Relaxed structures from a DFT study of F on C's site at the Si core of the Frank partial of vacancy type in SiC (P63mc)

They can include metastable forms and reference structures, such as a clean host or a free molecule. Learned potentials proposed many of the starting structures, and made any amorphous part.

The defect in the perfect supercell (C383FSi384, charge -1), relaxed in r2SCAN:
768
Lattice="15.992 -20.1532 0 15.992 20.1532 0 0 0 12.3107" pbc="T T T"
F 16.479 -18.906 -0.001
C 17.773 -15.698 -0.001
Si 15.987 -15.095 0
C 10.655 -13.22 0
C 15.996 -13.201 0
C 21.327 -13.218 0
Si 14.216 -12.581 0
Si 19.55 -12.585 0
C 8.882 -10.7 0
C 14.213 -10.688 0
C 19.547 -10.689 0
Si 10.658 -10.071 0
Si 15.992 -10.068 0
Si 21.325 -10.073 0
C 10.66 -8.184 0
C 15.992 -8.179 0
C 21.324 -8.183 0
Si 7.109 -7.561 0
Si 12.438 -7.553 0
Si 17.77 -7.552 0
Si 23.101 -7.556 0
C 7.112 -5.668 0
C 12.438 -5.66 0
C 17.769 -5.658 0
C 23.101 -5.661 0
Si 5.335 -5.047 0
Si 10.661 -5.037 0
Si 15.992 -5.036 0
Si 21.323 -5.037 0
Si 26.654 -5.041 0
C 5.336 -3.162 0
C 26.653 -3.152 0
C 10.662 -3.15 0
C 15.992 -3.148 0
C 21.323 -3.149 0
Si 3.559 -2.534 0
Si 8.883 -2.518 0
Si 14.214 -2.517 0
Si 19.546 -2.518 0
Si 24.876 -2.52 0
C 3.558 -0.642 0
C 8.886 -0.625 0
C 14.215 -0.624 0
C 19.545 -0.624 0
C 24.873 -0.626 0
C 30.231 -0.63 0
Si 5.35 -0.008 0
Si 10.659 0.001 0
Si 15.991 -0.001 0
Si 21.321 -0.001 0
Si 26.649 0.001 0
C 5.398 1.849 0
C 10.665 1.889 0
C 15.992 1.887 0
C 21.318 1.887 0
C 26.619 1.889 0
Si 7.129 2.502 0
Si 12.438 2.517 0
Si 17.767 2.517 0
Si 23.093 2.519 0
Si 28.384 2.521 0
Si 2.454 2.719 0
C 7.114 4.407 0
C 12.44 4.412 0
C 17.768 4.411 0
C 23.096 4.413 0
C 28.418 4.422 0
Si 5.331 5.04 0
Si 10.66 5.035 0
Si 15.991 5.034 0
Si 21.32 5.036 0
Si 26.645 5.043 0
C 10.661 6.925 0
C 15.991 6.922 0
C 21.321 6.923 0
Si 8.882 7.555 0
Si 14.213 7.552 0
Si 19.544 7.553 0
Si 24.872 7.559 0
C 14.214 9.446 0
C 19.546 9.445 0
C 8.884 9.452 0
Si 10.66 10.073 0
Si 15.991 10.067 -0.001
Si 21.323 10.07 0
C 10.661 11.962 0
C 15.992 11.954 0
C 21.325 11.955 0
Si 12.438 12.59 0
Si 17.771 12.582 0
C 12.438 14.484 0
C 17.773 14.471 0
Si 15.993 15.087 0
C 15.998 16.972 0
Si 14.212 17.605 0
Si 16.072 19.828 0
Si 15.001 -17.528 1.39
C 15.08 -15.665 1.547
Si 13.308 -15.086 1.54
Si 18.671 -15.084 1.546
C 13.315 -13.203 1.537
C 18.66 -13.199 1.544
Si 11.543 -12.584 1.538
Si 16.883 -12.579 1.54
C 11.545 -10.692 1.538
C 16.881 -10.686 1.54
C 22.212 -10.695 1.539
Si 7.995 -10.078 1.539
Si 13.325 -10.07 1.539
Si 18.659 -10.07 1.54
C 7.997 -8.191 1.539
C 13.326 -8.182 1.539
C 18.658 -8.181 1.539
C 23.989 -8.187 1.539
Si 9.773 -7.556 1.539
Si 15.103 -7.552 1.539
Si 20.435 -7.554 1.539
Si 25.765 -7.559 1.539
C 9.774 -5.663 1.539
C 15.103 -5.658 1.539
C 20.435 -5.659 1.538
C 25.766 -5.663 1.538
Si 7.997 -5.04 1.539
Si 13.326 -5.036 1.539
Si 18.658 -5.036 1.538
Si 23.989 -5.039 1.538
C 2.683 -3.187 1.543
C 7.999 -3.154 1.539
C 23.988 -3.15 1.539
C 29.318 -3.16 1.539
C 13.327 -3.148 1.538
C 18.658 -3.148 1.538
Si 6.22 -2.523 1.542
Si 11.548 -2.517 1.538
Si 16.88 -2.518 1.538
Si 22.211 -2.519 1.538
Si 27.542 -2.52 1.538
C 6.223 -0.637 1.545
C 11.55 -0.624 1.539
C 16.88 -0.624 1.538
C 22.209 -0.625 1.539
C 27.545 -0.625 1.534
Si 7.993 0.002 1.539
Si 13.325 0 1.539
Si 18.656 -0.001 1.538
Si 23.985 -0.001 1.539
Si 29.324 0.007 1.539
C 8.013 1.889 1.547
C 13.328 1.888 1.539
C 18.656 1.887 1.538
C 23.976 1.888 1.541
C 29.265 1.89 1.533
Si 4.43 2.538 1.466
Si 9.776 2.518 1.543
Si 15.102 2.517 1.539
Si 20.431 2.518 1.539
Si 25.75 2.521 1.542
C 9.777 4.414 1.539
C 15.104 4.412 1.538
C 20.432 4.412 1.539
C 25.758 4.416 1.539
Si 7.995 5.033 1.538
Si 13.325 5.034 1.539
Si 18.656 5.034 1.538
Si 23.984 5.038 1.539
C 7.997 6.927 1.539
C 13.326 6.923 1.538
C 18.656 6.922 1.539
C 23.985 6.926 1.539
Si 6.219 7.56 1.54
Si 11.547 7.554 1.538
Si 16.879 7.552 1.538
Si 22.209 7.555 1.539
C 11.549 9.449 1.538
C 16.88 9.445 1.539
C 22.21 9.448 1.539
Si 7.996 10.076 1.539
Si 13.325 10.07 1.539
Si 18.657 10.068 1.539
C 13.325 11.958 1.539
C 18.659 11.954 1.539
Si 15.103 12.583 1.54
Si 20.438 12.585 1.539
C 15.102 14.474 1.541
C 20.443 14.473 1.539
Si 13.327 15.104 1.54
Si 18.668 15.09 1.54
C 0.913 -0.737 1.574
Si 2.674 -0.028 1.553
C 2.682 1.825 1.604
C 4.456 4.438 1.552
Si 16.9 17.558 1.568
C 15.959 -18.253 2.963
Si 17.752 -17.645 3.049
Si -0.002 0.001 3.048
C 17.764 -15.736 3.068
Si 15.993 -15.101 3.078
C 10.657 -13.223 3.077
C 15.994 -13.21 3.08
C 21.327 -13.212 3.084
Si 14.216 -12.588 3.077
Si 19.55 -12.585 3.083
C 8.883 -10.701 3.078
C 14.214 -10.692 3.078
C 19.548 -10.689 3.08
Si 10.659 -10.073 3.078
Si 15.993 -10.07 3.079
Si 21.325 -10.073 3.079
C 10.661 -8.186 3.078
C 15.992 -8.181 3.078
C 21.324 -8.183 3.078
Si 7.109 -7.56 3.078
Si 12.438 -7.554 3.078
Si 17.769 -7.553 3.078
Si 23.1 -7.556 3.078
C 7.111 -5.668 3.078
C 12.438 -5.66 3.078
C 17.769 -5.658 3.077
C 23.101 -5.661 3.077
Si 5.334 -5.046 3.079
Si 10.661 -5.037 3.078
Si 15.992 -5.036 3.078
Si 21.323 -5.037 3.077
Si 26.654 -5.04 3.077
C 5.336 -3.164 3.08
C 26.654 -3.151 3.077
C 10.662 -3.15 3.078
C 15.992 -3.148 3.077
C 21.323 -3.149 3.078
Si 3.564 -2.529 3.083
Si 8.884 -2.517 3.078
Si 14.214 -2.517 3.077
Si 19.546 -2.518 3.077
Si 24.877 -2.519 3.077
C 3.565 -0.643 3.086
C 8.886 -0.625 3.079
C 14.216 -0.624 3.077
C 19.545 -0.624 3.077
C 24.876 -0.625 3.076
C 30.205 -0.63 3.073
Si 5.333 0.013 3.075
Si 10.66 0 3.079
Si 15.991 -0.001 3.077
Si 21.321 -0.001 3.078
Si 26.654 0.001 3.076
C 5.339 1.897 3.067
C 10.668 1.888 3.081
C 15.992 1.887 3.077
C 21.318 1.887 3.078
C 26.638 1.89 3.08
Si 7.104 2.517 3.078
Si 12.439 2.517 3.079
Si 17.767 2.517 3.077
Si 23.094 2.519 3.079
Si 28.416 2.523 3.078
C 7.114 4.417 3.08
C 12.44 4.412 3.078
C 17.768 4.411 3.077
C 23.096 4.413 3.078
C 28.421 4.42 3.076
Si 5.337 5.046 3.082
Si 10.66 5.035 3.078
Si 15.991 5.034 3.077
Si 21.32 5.036 3.078
Si 26.648 5.041 3.078
C 10.662 6.925 3.078
C 15.991 6.922 3.077
C 21.321 6.923 3.078
Si 8.883 7.555 3.078
Si 14.213 7.553 3.077
Si 19.545 7.553 3.078
Si 24.874 7.558 3.078
C 14.214 9.447 3.077
C 19.546 9.446 3.078
C 8.884 9.453 3.078
Si 10.66 10.073 3.077
Si 15.991 10.068 3.078
Si 21.323 10.071 3.078
C 10.661 11.963 3.077
C 15.992 11.955 3.079
C 21.324 11.957 3.079
Si 12.438 12.59 3.078
Si 17.77 12.585 3.079
C 12.438 14.486 3.078
C 17.77 14.475 3.079
Si 15.99 15.091 3.086
C 15.986 16.969 3.091
Si 14.218 17.627 3.078
Si 15.1 -17.634 4.572
C 15.102 -15.738 4.61
Si 13.327 -15.114 4.613
Si 18.655 -15.119 4.611
C 13.326 -13.223 4.615
C 18.657 -13.223 4.616
Si 11.55 -12.594 4.616
Si 16.882 -12.59 4.618
C 11.549 -10.698 4.616
C 16.881 -10.693 4.618
C 22.214 -10.694 4.618
Si 7.996 -10.078 4.617
Si 13.327 -10.073 4.617
Si 18.659 -10.072 4.618
C 7.996 -8.191 4.617
C 13.326 -8.184 4.617
C 18.657 -8.182 4.617
C 23.989 -8.186 4.616
Si 9.773 -7.556 4.617
Si 15.103 -7.553 4.617
Si 20.435 -7.554 4.616
Si 25.765 -7.558 4.616
C 9.773 -5.662 4.617
C 15.103 -5.659 4.616
C 20.435 -5.659 4.616
C 25.766 -5.663 4.616
Si 7.996 -5.038 4.617
Si 13.326 -5.036 4.616
Si 18.658 -5.036 4.616
Si 23.989 -5.038 4.616
C 2.663 -3.157 4.617
C 7.997 -3.152 4.617
C 29.319 -3.154 4.616
C 13.327 -3.148 4.616
C 18.658 -3.148 4.616
C 23.989 -3.149 4.616
Si 6.219 -2.516 4.617
Si 11.549 -2.517 4.616
Si 16.88 -2.518 4.616
Si 22.212 -2.518 4.616
Si 27.543 -2.519 4.616
C 0.879 -0.617 4.606
C 6.219 -0.625 4.617
C 11.552 -0.624 4.617
C 16.881 -0.624 4.616
C 22.211 -0.624 4.616
C 27.541 -0.625 4.615
Si 2.663 0.006 4.608
Si 7.993 0.002 4.618
Si 13.326 0 4.616
Si 18.656 -0.001 4.616
Si 23.988 0 4.616
Si 29.32 0 4.613
C 2.648 1.893 4.61
C 8 1.889 4.619
C 13.33 1.887 4.617
C 18.656 1.887 4.616
C 23.982 1.888 4.618
C 29.313 1.889 4.609
Si 4.438 2.517 4.599
Si 9.771 2.518 4.618
Si 15.103 2.517 4.616
Si 20.431 2.518 4.617
Si 25.759 2.519 4.619
C 4.44 4.418 4.615
C 9.775 4.414 4.618
C 15.104 4.412 4.616
C 20.432 4.412 4.616
C 25.761 4.415 4.617
Si 7.995 5.035 4.617
Si 13.326 5.035 4.616
Si 18.656 5.034 4.616
Si 23.986 5.037 4.617
C 7.998 6.928 4.618
C 13.327 6.924 4.616
C 18.656 6.922 4.616
C 23.986 6.926 4.617
Si 6.22 7.562 4.619
Si 11.548 7.554 4.616
Si 16.879 7.552 4.616
Si 22.21 7.555 4.617
C 11.55 9.45 4.616
C 16.881 9.445 4.616
C 22.211 9.448 4.617
Si 7.997 10.077 4.617
Si 13.325 10.07 4.616
Si 18.657 10.069 4.617
C 13.325 11.958 4.617
C 18.658 11.956 4.617
Si 15.102 12.585 4.619
Si 20.434 12.591 4.617
C 15.101 14.476 4.622
C 20.434 14.484 4.617
Si 13.327 15.11 4.617
Si 18.657 15.11 4.617
Si 16.879 17.635 4.615
Si 15.991 -20.147 6.155
C 15.983 -18.26 6.155
Si 17.769 -17.636 6.155
C 17.767 -15.737 6.155
Si 15.992 -15.121 6.155
C 10.66 -13.226 6.155
C 15.991 -13.225 6.155
C 21.324 -13.224 6.155
Si 14.216 -12.594 6.155
Si 19.546 -12.596 6.155
C 8.884 -10.702 6.155
C 14.215 -10.697 6.155
C 19.547 -10.697 6.155
Si 10.661 -10.076 6.155
Si 15.993 -10.072 6.155
Si 21.324 -10.073 6.155
C 10.661 -8.187 6.155
C 15.991 -8.183 6.155
C 21.323 -8.183 6.155
Si 7.107 -7.558 6.155
Si 12.438 -7.554 6.155
Si 17.769 -7.553 6.155
Si 23.1 -7.556 6.155
C 7.107 -5.665 6.155
C 12.438 -5.66 6.155
C 17.769 -5.658 6.155
C 23.1 -5.661 6.155
Si 5.329 -5.039 6.155
Si 10.661 -5.037 6.155
Si 15.992 -5.036 6.155
Si 21.323 -5.037 6.155
Si 26.654 -5.039 6.155
C 5.329 -3.153 6.155
C 26.654 -3.15 6.155
C 10.662 -3.15 6.155
C 15.992 -3.148 6.155
C 21.323 -3.148 6.155
Si 3.552 -2.515 6.155
Si 8.884 -2.517 6.155
Si 14.215 -2.518 6.155
Si 19.546 -2.518 6.155
Si 24.878 -2.518 6.155
C 3.546 -0.622 6.155
C 8.887 -0.625 6.155
C 14.216 -0.624 6.155
C 19.546 -0.624 6.155
C 24.877 -0.624 6.155
C 30.204 -0.624 6.155
Si 5.327 0.005 6.155
Si 10.661 0 6.155
Si 15.991 -0.001 6.155
Si 21.322 -0.001 6.155
Si 26.655 0.001 6.155
C 5.318 1.891 6.155
C 10.667 1.888 6.155
C 15.993 1.887 6.155
C 21.319 1.887 6.155
C 26.652 1.889 6.155
Si 7.1 2.514 6.155
Si 12.439 2.518 6.155
Si 17.767 2.517 6.155
Si 23.095 2.518 6.155
Si 28.435 2.52 6.155
C 7.106 4.413 6.155
C 12.44 4.412 6.155
C 17.768 4.411 6.155
C 23.096 4.413 6.155
C 28.43 4.416 6.155
Si 5.325 5.034 6.155
Si 10.661 5.035 6.155
Si 15.991 5.034 6.155
Si 21.32 5.035 6.155
Si 26.654 5.038 6.155
C 10.663 6.925 6.155
C 15.991 6.922 6.155
C 21.321 6.923 6.155
Si 8.884 7.556 6.155
Si 14.214 7.553 6.155
Si 19.545 7.553 6.155
Si 24.876 7.557 6.155
C 14.215 9.447 6.155
C 19.546 9.446 6.155
C 8.886 9.453 6.155
Si 10.661 10.074 6.155
Si 15.992 10.068 6.155
Si 21.323 10.072 6.155
C 10.661 11.963 6.155
C 15.993 11.954 6.155
C 21.323 11.96 6.155
Si 12.438 12.592 6.155
Si 17.769 12.589 6.155
C 12.437 14.487 6.155
C 17.768 14.482 6.155
Si 15.992 15.11 6.155
C 15.991 17.001 6.155
Si 14.216 17.635 6.155
Si 15.1 -17.634 7.738
C 15.102 -15.737 7.7
Si 13.327 -15.114 7.697
Si 18.655 -15.119 7.698
C 13.326 -13.223 7.695
C 18.657 -13.223 7.694
Si 11.55 -12.594 7.694
Si 16.882 -12.59 7.692
C 11.549 -10.698 7.694
C 16.881 -10.693 7.692
C 22.214 -10.694 7.691
Si 7.996 -10.078 7.693
Si 13.327 -10.073 7.693
Si 18.659 -10.072 7.692
C 7.996 -8.191 7.693
C 13.326 -8.184 7.693
C 18.657 -8.182 7.693
C 23.989 -8.186 7.694
Si 9.773 -7.556 7.693
Si 15.103 -7.553 7.693
Si 20.435 -7.554 7.694
Si 25.765 -7.558 7.694
C 9.773 -5.662 7.693
C 15.103 -5.659 7.693
C 20.435 -5.659 7.694
C 25.766 -5.663 7.694
Si 7.996 -5.038 7.693
Si 13.326 -5.036 7.693
Si 18.658 -5.036 7.694
Si 23.989 -5.038 7.694
C 2.663 -3.157 7.692
C 7.997 -3.152 7.693
C 29.318 -3.154 7.693
C 13.327 -3.148 7.694
C 18.658 -3.148 7.694
C 23.989 -3.149 7.694
Si 6.219 -2.516 7.693
Si 11.549 -2.517 7.693
Si 16.88 -2.518 7.694
Si 22.212 -2.518 7.694
Si 27.543 -2.519 7.694
C 0.879 -0.617 7.704
C 6.219 -0.625 7.693
C 11.552 -0.624 7.693
C 16.881 -0.624 7.694
C 22.211 -0.624 7.694
C 27.541 -0.625 7.695
Si 2.663 0.006 7.702
Si 7.993 0.002 7.692
Si 13.326 0 7.693
Si 18.656 -0.001 7.694
Si 23.988 0 7.694
Si 29.32 0 7.697
C 2.648 1.893 7.7
C 8 1.889 7.691
C 13.33 1.887 7.693
C 18.656 1.887 7.694
C 23.982 1.888 7.692
C 29.313 1.889 7.701
Si 4.438 2.517 7.711
Si 9.771 2.517 7.692
Si 15.103 2.517 7.693
Si 20.431 2.518 7.693
Si 25.759 2.519 7.691
C 4.44 4.418 7.695
C 9.775 4.414 7.692
C 15.104 4.412 7.694
C 20.432 4.412 7.693
C 25.761 4.415 7.692
Si 7.995 5.035 7.693
Si 13.326 5.035 7.694
Si 18.656 5.034 7.694
Si 23.986 5.037 7.693
C 7.998 6.928 7.692
C 13.327 6.924 7.694
C 18.656 6.922 7.694
C 23.986 6.926 7.693
Si 6.22 7.562 7.691
Si 11.548 7.554 7.694
Si 16.879 7.552 7.694
Si 22.21 7.555 7.693
C 11.55 9.45 7.694
C 16.881 9.445 7.694
C 22.211 9.448 7.693
Si 7.997 10.077 7.693
Si 13.325 10.07 7.694
Si 18.657 10.069 7.693
C 13.325 11.958 7.693
C 18.658 11.956 7.692
Si 15.102 12.585 7.691
Si 20.434 12.591 7.693
C 15.101 14.476 7.688
C 20.434 14.484 7.693
Si 13.327 15.11 7.692
Si 18.657 15.11 7.693
Si 16.879 17.635 7.695
C 17.764 -15.736 9.242
Si 15.993 -15.1 9.231
C 10.657 -13.223 9.233
C 15.994 -13.21 9.23
C 21.327 -13.212 9.226
Si 14.216 -12.587 9.232
Si 19.55 -12.585 9.227
C 8.883 -10.701 9.232
C 14.214 -10.692 9.232
C 19.548 -10.689 9.229
Si 10.659 -10.073 9.232
Si 15.993 -10.07 9.231
Si 21.325 -10.073 9.231
C 10.661 -8.186 9.231
C 15.992 -8.181 9.232
C 21.324 -8.183 9.232
Si 7.109 -7.56 9.232
Si 12.438 -7.554 9.232
Si 17.769 -7.553 9.232
Si 23.1 -7.556 9.232
C 7.111 -5.668 9.232
C 12.438 -5.66 9.232
C 17.769 -5.658 9.232
C 23.101 -5.661 9.232
Si 5.334 -5.046 9.231
Si 10.661 -5.037 9.232
Si 15.992 -5.036 9.232
Si 21.323 -5.037 9.232
Si 26.654 -5.04 9.233
C 5.336 -3.164 9.229
C 26.654 -3.151 9.233
C 10.662 -3.15 9.232
C 15.992 -3.148 9.232
C 21.323 -3.149 9.232
Si 3.564 -2.529 9.227
Si 8.884 -2.517 9.232
Si 14.214 -2.517 9.232
Si 19.546 -2.518 9.232
Si 24.877 -2.519 9.233
C 3.565 -0.643 9.224
C 8.886 -0.625 9.231
C 14.216 -0.624 9.233
C 19.545 -0.624 9.232
C 24.876 -0.625 9.234
C 30.205 -0.63 9.237
Si 5.333 0.013 9.235
Si 10.66 0 9.231
Si 15.991 -0.001 9.233
Si 21.321 -0.001 9.232
Si 26.654 0.001 9.234
C 5.339 1.897 9.242
C 10.668 1.888 9.229
C 15.992 1.887 9.233
C 21.318 1.887 9.232
C 26.638 1.89 9.23
Si 7.104 2.517 9.232
Si 12.439 2.517 9.231
Si 17.767 2.517 9.232
Si 23.094 2.519 9.231
Si 28.416 2.523 9.232
C 7.114 4.417 9.23
C 12.44 4.412 9.232
C 17.768 4.411 9.232
C 23.096 4.413 9.232
C 28.421 4.42 9.233
Si 5.337 5.046 9.228
Si 10.66 5.035 9.232
Si 15.991 5.034 9.232
Si 21.32 5.036 9.232
Si 26.648 5.041 9.232
C 10.662 6.925 9.232
C 15.991 6.922 9.232
C 21.321 6.923 9.232
Si 8.883 7.555 9.232
Si 14.213 7.553 9.232
Si 19.545 7.553 9.232
Si 24.874 7.558 9.232
C 14.214 9.447 9.232
C 19.546 9.446 9.232
C 8.884 9.453 9.232
Si 10.66 10.073 9.232
Si 15.991 10.068 9.232
Si 21.323 10.071 9.231
C 10.661 11.963 9.232
C 15.992 11.955 9.231
C 21.324 11.957 9.231
Si 12.438 12.591 9.232
Si 17.77 12.585 9.231
C 12.438 14.486 9.232
C 17.77 14.475 9.231
Si 15.99 15.091 9.224
C 15.986 16.969 9.219
Si 14.218 17.627 9.232
C 15.959 -18.253 9.347
Si 17.753 -17.645 9.261
Si -0.002 0.001 9.262
C 0.913 -0.737 10.736
C 2.682 1.825 10.706
Si 16.9 17.558 10.742
C 15.08 -15.665 10.763
Si 13.308 -15.086 10.77
Si 18.671 -15.083 10.764
C 13.315 -13.203 10.773
C 18.66 -13.199 10.765
Si 11.543 -12.584 10.772
Si 16.883 -12.579 10.77
C 11.545 -10.691 10.771
C 16.881 -10.685 10.77
C 22.212 -10.695 10.771
Si 7.995 -10.078 10.771
Si 13.325 -10.07 10.771
Si 18.659 -10.07 10.77
C 7.997 -8.191 10.771
C 13.326 -8.182 10.771
C 18.658 -8.181 10.771
C 23.989 -8.187 10.771
Si 9.773 -7.556 10.771
Si 15.103 -7.552 10.771
Si 20.435 -7.554 10.771
Si 25.765 -7.559 10.771
C 9.774 -5.663 10.771
C 15.103 -5.658 10.771
C 20.435 -5.659 10.771
C 25.766 -5.663 10.771
Si 7.997 -5.04 10.771
Si 13.326 -5.036 10.771
Si 18.658 -5.036 10.771
Si 23.989 -5.039 10.771
C 2.683 -3.187 10.767
C 7.999 -3.154 10.771
C 23.988 -3.15 10.771
C 29.318 -3.159 10.771
C 13.327 -3.148 10.771
C 18.658 -3.148 10.771
Si 6.22 -2.523 10.768
Si 11.548 -2.517 10.771
Si 16.88 -2.518 10.771
Si 22.211 -2.519 10.771
Si 27.542 -2.52 10.772
C 6.223 -0.637 10.764
C 11.55 -0.624 10.771
C 16.88 -0.624 10.771
C 22.209 -0.625 10.771
C 27.546 -0.625 10.776
Si 2.674 -0.028 10.757
Si 7.993 0.002 10.771
Si 13.325 0 10.771
Si 18.656 -0.001 10.771
Si 23.985 -0.001 10.771
Si 29.325 0.007 10.771
C 8.013 1.889 10.763
C 13.328 1.888 10.771
C 18.656 1.887 10.771
C 23.976 1.888 10.769
C 29.265 1.891 10.777
Si 4.43 2.538 10.844
Si 9.776 2.518 10.767
Si 15.102 2.517 10.771
Si 20.431 2.518 10.771
Si 25.75 2.52 10.768
C 4.456 4.438 10.758
C 9.777 4.414 10.771
C 15.104 4.412 10.771
C 20.432 4.412 10.771
C 25.758 4.416 10.771
Si 7.995 5.033 10.772
Si 13.325 5.034 10.771
Si 18.656 5.034 10.771
Si 23.984 5.038 10.771
C 7.997 6.927 10.771
C 13.326 6.923 10.771
C 18.656 6.922 10.771
C 23.985 6.926 10.771
Si 6.219 7.56 10.77
Si 11.547 7.554 10.771
Si 16.879 7.552 10.771
Si 22.209 7.555 10.771
C 11.549 9.449 10.771
C 16.88 9.445 10.771
C 22.21 9.448 10.771
Si 7.996 10.076 10.771
Si 13.325 10.07 10.771
Si 18.657 10.068 10.771
C 13.325 11.958 10.771
C 18.659 11.954 10.77
Si 15.103 12.583 10.77
Si 20.438 12.585 10.771
C 15.102 14.474 10.769
C 20.443 14.473 10.771
Si 13.327 15.104 10.77
Si 18.668 15.09 10.77
Si 15.002 -17.527 10.92
